Computed values

Task: estimate the DFT-HSE06 result for the F-Sr pair (F$_{\mathrm{O}}$–Sr$_{\mathrm{Hf}}$) in HfZrO$_{4}$ (Pc, #7) (atomically ordered alloy, global-minimum geometry for each charge state q) (remark: not checked against measurements).
Answer: relaxation volume ΔV$_{rel}$ of the -1 charge state, Fermi energy at the valence band edge 13.3 Å3, V$_{rel}$ (q = -1, E$_{F}$ = CBM) 11.6 Å3, dE_f/dε_∥ ((001) biaxial strain, tension positive, charge state -1, E$_{F}$ = E$_{VBM}$) -223 meV/% and ∂E$_{form}$/∂ε for [100] uniaxial loading with free lateral relaxation, tensile strain positive, charge -1, Fermi energy at the VBM -53 meV/%

Task: estimate the DFT-r2SCAN result for F trapped at a vacancy of N in TiTaN$_{2}$ (I4$_{1}$/amd, #141) (F surrounded by 3 Ta, 3 Ti and 12 N) (remark: the real crystal is probably full of vacancies, unlike this ideal one; rough, from a coarse k-mesh).
Answer: trace of the relaxation volume tensor 5.4 Å3

Q: What does DFT-r2SCAN give for Mg on Ga's site next to Te on P's site in zinc-blende GaP (F-43m) (in its lowest form at each charge) (remark: not checked against measurements)?
A: The relaxation volume of the defect with charge 0 is 21.6 Å3, the formation energy sensitivity to equibiaxial tensile strain in the (001) plane for the defect with charge 0, ∂E$_{form}$/∂ε is -136 meV/%, the minimum ∂E$_{form}$/∂ε over orientations, uniaxial tension along [110] with lateral relaxation, charge state 0 is -77 meV/% and the strain sensitivity of the defect formation energy under [110] uniaxial tensile stress, signed maximum over orientations (q = 0) is -57 meV/%.

Task: estimate the DFT-r2SCAN result for a Fe interstitial defect in m-HfO$_{2}$ (ground-state configuration in each charge state) (remark: not checked against measurements).
Answer: relaxation volume ΔV$_{rel}$ of the +3 charge state, Fermi energy at the valence band edge 6.8 Å3 and V$_{rel}$ (q = +3, E$_{F}$ = CBM) 9.4 Å3

Q: What does DFT-r2SCAN give for interstitial Cl in Ti2AlC (P63/mmc) (most stable site, Cl next to 2 Ti and 3 Al) (remark: rough, from a coarse k-mesh)?
A: The trace of the relaxation volume tensor is 10.6 Å3.

Task: estimate the DFT-r2SCAN result for the Hf-N pair (Hf$_{\mathrm{In}}$–N$_{\mathrm{O}}$) in bixbyite In$_{2}$O$_{3}$ (ground-state configuration in each charge state) (remark: the pair may not be bound; not checked against measurements).
Answer: relaxation volume ΔV$_{rel}$ of the +1 charge state, Fermi energy at the valence band edge 1.3 Å3 and V$_{rel}$ (q = +1, E$_{F}$ = CBM) 6.7 Å3

Task: estimate the DD-r2SCAN result for Cu on Ga's site next to Ga on As's site in zinc-blende GaAs (F-43m) (in its lowest form at each charge).
Answer: relaxation volume ΔV$_{rel}$ of the -2 charge state, Fermi energy at the valence band edge 0.3 Å3, V$_{rel}$ (q = -2, E$_{F}$ = CBM) -36.2 Å3, dE_f/dε_∥ ((001) biaxial strain, tension positive, charge state -2, E$_{F}$ = E$_{VBM}$) -2 meV/%, strain derivative of the defect formation energy for uniaxial stress along [110] (tensile strain positive), charge state -2, E$_{F}$ at the VBM, minimum over defect orientations -46 meV/% and maximum strain derivative of the defect formation energy over orientations, uniaxial tension along [110], charge state -2, Fermi level at the VBM 44 meV/%

Task: estimate the HSEsol result for the In-In pair (In$_{\mathrm{Sn}}$–In$_{\mathrm{Sn}}$) in tetragonal rutile SnO$_{2}$ (ground-state configuration in each charge state) (remark: the pair may not be bound; not checked against measurements).
Answer: relaxation volume ΔV$_{rel}$ of the -2 charge state, Fermi energy at the valence band edge 9.6 Å3, V$_{rel}$ (q = -2, E$_{F}$ = CBM) -7.5 Å3, dE_f/dε_∥ ((001) biaxial strain, tension positive, charge state -2, E$_{F}$ = E$_{VBM}$) -151 meV/% and ∂E$_{form}$/∂ε for [100] uniaxial loading with free lateral relaxation, tensile strain positive, charge -2, Fermi energy at the VBM -30 meV/%

Task: estimate the DFT-HSE06 result for the Al-Hf pair (Al$_{\mathrm{Y}}$–Hf$_{\mathrm{Y}}$) in cubic Y$_{2}$O$_{3}$ (Ia$\bar{3}$, #206) (ground-state configuration in each charge state) (remark: not checked against measurements).
Answer: relaxation volume ΔV$_{rel}$ of the -1 charge state, Fermi energy at the valence band edge -0.6 Å3, V$_{rel}$ (q = -1, E$_{F}$ = CBM) -5.2 Å3, min. slope of formation energy vs. (001) biaxial tensile strain across orientational variants of the defect, q = -1, E$_{F}$ = VBM -41 meV/%, upper bound over defect orientations of the formation energy change per unit tensile biaxial strain in the (001) plane, charge -1, Fermi level at VBM 55 meV/%, strain derivative of the defect formation energy for uniaxial stress along [110] (tensile strain positive), charge state -1, E$_{F}$ at the VBM, minimum over defect orientations -45 meV/% and maximum strain derivative of the defect formation energy over orientations, uniaxial tension along [110], charge state -1, Fermi level at the VBM 75 meV/%

Task: estimate the DFT-r2SCAN result for the F-Sn pair (F$_{\mathrm{N}}$–Sn$_{\mathrm{Ga}}$) in wurtzite GaN (ground-state configuration in each charge state) (remark: not checked against measurements).
Answer: relaxation volume ΔV$_{rel}$ of the +1 charge state, Fermi energy at the valence band edge 11.5 Å3, V$_{rel}$ (q = +1, E$_{F}$ = CBM) 17.2 Å3, dE_f/dε_∥ ((001) biaxial strain, tension positive, charge state +1, E$_{F}$ = E$_{VBM}$) -251 meV/%, strain derivative of the defect formation energy for uniaxial stress along [100] (tensile strain positive), charge state +1, E$_{F}$ at the VBM, minimum over defect orientations -95 meV/% and maximum strain derivative of the defect formation energy over orientations, uniaxial tension along [100], charge state +1, Fermi level at the VBM -65 meV/%

Task: estimate the DFT-r2SCAN result for H trapped at a vacancy of Si in WSi2 (I4/mmm) (H next to 1 W and 4 Si) (remark: rough, from a coarse k-mesh).
Answer: trace of the relaxation volume tensor -1.5 Å3

Q: What does DFT-r2SCAN give for C on O's site next to Hf on Si's site in alpha-quartz SiO2 (P3221) (in its lowest form at each charge) (remark: depends on the cell's size; not checked against measurements)?
A: The relaxation volume ΔV$_{rel}$ of the +1 charge state, Fermi energy at the valence band edge is 16.4 Å3 and the V$_{rel}$ (q = +1, E$_{F}$ = CBM) is 31.3 Å3.

Task: estimate the DFT-r2SCAN result for S trapped at a vacancy of N in MoN (Pnma, #62) (S coordinated by 6 Mo and 6 N) (remark: rough, from a coarse k-mesh).
Answer: trace of the relaxation volume tensor 9.8 Å3

Task: estimate the DFT-HSE06 result for Na on Mg's site next to Na on Mg's site in MgO (Fm-3m) (in its lowest form at each charge) (remark: the pair may not be bound; not checked against measurements).
Answer: relaxation volume ΔV$_{rel}$ of the -2 charge state, Fermi energy at the valence band edge 12.8 Å3, V$_{rel}$ (q = -2, E$_{F}$ = CBM) -7.8 Å3, min. slope of formation energy vs. (001) biaxial tensile strain across orientational variants of the defect, q = -2, E$_{F}$ = VBM -187 meV/%, upper bound over defect orientations of the formation energy change per unit tensile biaxial strain in the (001) plane, charge -2, Fermi level at VBM -180 meV/%, strain derivative of the defect formation energy for uniaxial stress along [110] (tensile strain positive), charge state -2, E$_{F}$ at the VBM, minimum over defect orientations -99 meV/% and maximum strain derivative of the defect formation energy over orientations, uniaxial tension along [110], charge state -2, Fermi level at the VBM -79 meV/%

Q: What does DD-r2SCAN give for the Al-Zn pair (Al$_{\mathrm{Si}}$–Zn$_{\mathrm{Si}}$) in Si-I (ground-state configuration in each charge state)?
A: The relaxation volume of the defect with charge 0 is 8.1 Å3, the lower bound over defect orientations of the formation energy change per unit tensile biaxial strain in the (001) plane, defect charge 0 is -92 meV/%, the largest (most positive or least negative) strain derivative of the formation energy among defect orientations, (001) biaxial tension, q = 0 is -49 meV/%, the minimum ∂E$_{form}$/∂ε over orientations, uniaxial tension along [110] with lateral relaxation, charge state 0 is -109 meV/% and the strain sensitivity of the defect formation energy under [110] uniaxial tensile stress, signed maximum over orientations (q = 0) is 23 meV/%.

Q: What does DFT-r2SCAN give for Fe on Ga's site in CuAu-I ordered InGaAs2 (P-4m2) (an ordered alloy, in its lowest form at each charge) (remark: not checked against measurements)?
A: The relaxation volume ΔV$_{rel}$ of the -1 charge state, Fermi energy at the valence band edge is -2.1 Å3, the V$_{rel}$ (q = -1, E$_{F}$ = CBM) is -17.5 Å3, the dE_f/dε_∥ ((001) biaxial strain, tension positive, charge state -1, E$_{F}$ = E$_{VBM}$) is 20 meV/% and the strain derivative of the defect formation energy, dE_f/dε, for uniaxial tensile stress along [100] (tetragonal cell axes), q = -1, E$_{F}$ at the VBM is 10 meV/%.

Task: estimate the DFT-PBEsol result for a Cr interstitial defect in rhombohedral LaAlO$_{3}$ (minimum-energy geometry along the jump path) (remark: rough, as the host's stress is far from linear; a rival form or path lies close; not checked against measurements).
Answer: relaxation volume ΔV$_{rel}$ of the +2 charge state, Fermi energy at the valence band edge 17.6 Å3 and V$_{rel}$ (q = +2, E$_{F}$ = CBM) 15.2 Å3

Task: estimate the DFT-r2SCAN result for the rearranged defect that replaces one Al with Cl in AuAl (P21/m) (cell with β = 92°).
Answer: Ω$_{rel}$ (supercell size: 240 sites) 12.7 Å3, nearest defect atom–Al distance 2.31 Å and Bader charge of the Cl defect atom -0.93 e

Q: What does DD-r2SCAN give for the Cl-In pair (Cl$_{\mathrm{Se}}$–In$_{\mathrm{Zn}}$) in zinc-blende ZnSe (F$\bar{4}$3m, #216) (ground-state configuration in each charge state) (remark: the pair may not be bound; not checked against measurements)?
A: The relaxation volume ΔV$_{rel}$ of the +2 charge state, Fermi energy at the valence band edge is 22.3 Å3, the V$_{rel}$ (q = +2, E$_{F}$ = CBM) is 44.7 Å3, the dE_f/dε_∥ ((001) biaxial strain, tension positive, charge state +2, E$_{F}$ = E$_{VBM}$) is -77 meV/%, the strain derivative of the defect formation energy for uniaxial stress along [110] (tensile strain positive), charge state +2, E$_{F}$ at the VBM, minimum over defect orientations is -41 meV/% and the maximum strain derivative of the defect formation energy over orientations, uniaxial tension along [110], charge state +2, Fermi level at the VBM is -36 meV/%.

Task: estimate the DFT-r2SCAN result for the C-vacancy pair (C$_{\mathrm{i}}$–V$_{\mathrm{Nb}}$) in Nb (Im$\bar{3}$m, #229).
Answer: Ω$_{rel}$ (supercell size: 216 sites) -2.5 Å3, nearest defect atom–Nb distance 2.15 Å, d(C–vac) 1.53 Å and Bader charge of the C defect atom -1.69 e

Q: What does DFT-HSE06 give for the Si-C pair (Si$_{\mathrm{C}}$–C$_{\mathrm{i}}$) in diamond (C) (ground-state configuration in each charge state)?
A: The relaxation volume of the defect with charge 0 is 19.1 Å3, the lower bound over defect orientations of the formation energy change per unit tensile biaxial strain in the (001) plane, defect charge 0 is -1176 meV/%, the largest (most positive or least negative) strain derivative of the formation energy among defect orientations, (001) biaxial tension, q = 0 is -603 meV/%, the minimum ∂E$_{form}$/∂ε over orientations, uniaxial tension along [110] with lateral relaxation, charge state 0 is -631 meV/% and the strain sensitivity of the defect formation energy under [110] uniaxial tensile stress, signed maximum over orientations (q = 0) is -276 meV/%.

Task: estimate the DD-r2SCAN result for the Ga-F pair (Ga$_{\mathrm{Si}}$–F$_{\mathrm{i}}$) in 4H-SiC (ground-state configuration in each charge state) (remark: not checked against measurements).
Answer: relaxation volume of the defect with charge 0 14.1 Å3, formation energy sensitivity to equibiaxial tensile strain in the (001) plane for the defect with charge 0, ∂E$_{form}$/∂ε -198 meV/%, minimum ∂E$_{form}$/∂ε over orientations, uniaxial tension along [100] with lateral relaxation, charge state 0 -94 meV/% and strain sensitivity of the defect formation energy under [100] uniaxial tensile stress, signed maximum over orientations (q = 0) -72 meV/%

Task: estimate the DFT-r2SCAN result for the La-P pair (La$_{\mathrm{Hf}}$–P$_{\mathrm{Si}}$) in hafnon (HfSiO$_{4}$) (ground-state configuration in each charge state) (remark: not checked against measurements).
Answer: relaxation volume of the defect with charge 0 16.0 Å3, formation energy sensitivity to equibiaxial tensile strain in the (001) plane for the defect with charge 0, ∂E$_{form}$/∂ε -369 meV/%, minimum ∂E$_{form}$/∂ε over orientations, uniaxial tension along [100] with lateral relaxation, charge state 0 -176 meV/% and strain sensitivity of the defect formation energy under [100] uniaxial tensile stress, signed maximum over orientations (q = 0) -174 meV/%

Q: What does DFT-r2SCAN give for C trapped at a vacancy of Pd in Pd2Si (P-62m) (the lowest of the inequivalent Pd sites, C next to 2 Si and 2 Pd) (remark: rough, from a coarse k-mesh)?
A: The trace of the relaxation volume tensor is 3.7 Å3.

Q: What does DFT-r2SCAN give for the Si-Y pair (Si$_{\mathrm{Al}}$–Y$_{\mathrm{Al}}$) in wurtzite AlN (ground-state configuration in each charge state) (remark: not checked against measurements)?
A: The relaxation volume ΔV$_{rel}$ of the +1 charge state, Fermi energy at the valence band edge is 9.3 Å3, the V$_{rel}$ (q = +1, E$_{F}$ = CBM) is 16.0 Å3, the dE_f/dε_∥ ((001) biaxial strain, tension positive, charge state +1, E$_{F}$ = E$_{VBM}$) is -138 meV/%, the strain derivative of the defect formation energy for uniaxial stress along [100] (tensile strain positive), charge state +1, E$_{F}$ at the VBM, minimum over defect orientations is -71 meV/% and the maximum strain derivative of the defect formation energy over orientations, uniaxial tension along [100], charge state +1, Fermi level at the VBM is -38 meV/%.

Q: What does DFT-r2SCAN give for Li on Zn's site next to interstitial Li in wurtzite ZnO (P63mc) (in its lowest form at each charge) (remark: not checked against measurements)?
A: The relaxation volume of the defect with charge 0 is 2.2 Å3, the formation energy sensitivity to equibiaxial tensile strain in the (001) plane for the defect with charge 0, ∂E$_{form}$/∂ε is -23 meV/%, the minimum ∂E$_{form}$/∂ε over orientations, uniaxial tension along [100] with lateral relaxation, charge state 0 is -11 meV/% and the strain sensitivity of the defect formation energy under [100] uniaxial tensile stress, signed maximum over orientations (q = 0) is 5 meV/%.

Task: estimate the DFT-r2SCAN result for the Si-vacancy pair (Si$_{\mathrm{In}}$–V$_{\mathrm{P}}$) in zinc-blende InP (F$\bar{4}$3m, #216) (ground-state configuration in each charge state).
Answer: relaxation volume ΔV$_{rel}$ of the +1 charge state, Fermi energy at the valence band edge -22.5 Å3, V$_{rel}$ (q = +1, E$_{F}$ = CBM) -8.8 Å3, min. slope of formation energy vs. (001) biaxial tensile strain across orientational variants of the defect, q = +1, E$_{F}$ = VBM 68 meV/%, upper bound over defect orientations of the formation energy change per unit tensile biaxial strain in the (001) plane, charge +1, Fermi level at VBM 126 meV/%, strain derivative of the defect formation energy for uniaxial stress along [110] (tensile strain positive), charge state +1, E$_{F}$ at the VBM, minimum over defect orientations -1 meV/% and maximum strain derivative of the defect formation energy over orientations, uniaxial tension along [110], charge state +1, Fermi level at the VBM 126 meV/%

Task: estimate the DFT-HSE06 result for the Na-vacancy pair (Na$_{\mathrm{Zn}}$–V$_{\mathrm{S}}$) in zinc-blende ZnS (F$\bar{4}$3m, #216) (ground-state configuration in each charge state) (remark: not checked against measurements).
Answer: relaxation volume ΔV$_{rel}$ of the -1 charge state, Fermi energy at the valence band edge -13.8 Å3, V$_{rel}$ (q = -1, E$_{F}$ = CBM) -23.9 Å3, dE_f/dε_∥ ((001) biaxial strain, tension positive, charge state -1, E$_{F}$ = E$_{VBM}$) 53 meV/%, strain derivative of the defect formation energy for uniaxial stress along [110] (tensile strain positive), charge state -1, E$_{F}$ at the VBM, minimum over defect orientations 7 meV/% and maximum strain derivative of the defect formation energy over orientations, uniaxial tension along [110], charge state -1, Fermi level at the VBM 47 meV/%

Q: What does DD-r2SCAN give for a substitutional Ge impurity at the Cd site in zinc-blende CdTe (ground-state configuration in each charge state) (remark: not checked against measurements)?
A: The relaxation volume ΔV$_{rel}$ of the +2 charge state, Fermi energy at the valence band edge is 4.8 Å3, the V$_{rel}$ (q = +2, E$_{F}$ = CBM) is 31.6 Å3, the dE_f/dε_∥ ((001) biaxial strain, tension positive, charge state +2, E$_{F}$ = E$_{VBM}$) is -8 meV/% and the ∂E$_{form}$/∂ε for [110] uniaxial loading with free lateral relaxation, tensile strain positive, charge +2, Fermi energy at the VBM is -4 meV/%.

Task: estimate the DFT-HSE06 result for interstitial F in ZnTe (F-43m) (in the lowest form on its migration path) (remark: not checked against measurements).
Answer: relaxation volume ΔV$_{rel}$ of the -1 charge state, Fermi energy at the valence band edge 3.5 Å3 and V$_{rel}$ (q = -1, E$_{F}$ = CBM) -14.0 Å3

Q: What does DFT-r2SCAN give for B trapped at a vacancy of Ti in Ti$_{2}$CN (I4$_{1}$/amd, #141) (B coordinated by 1 N and 2 C) (remark: rough, from a coarse k-mesh)?
A: The trace of the relaxation volume tensor is -1.0 Å3.

Task: estimate the DFT-HSE06 result for a substitutional vanadium impurity at the Ge site in tetragonal GeO$_{2}$ (ground-state configuration in each charge state) (remark: not checked against measurements).
Answer: relaxation volume ΔV$_{rel}$ of the -1 charge state, Fermi energy at the valence band edge 4.3 Å3 and V$_{rel}$ (q = -1, E$_{F}$ = CBM) -4.2 Å3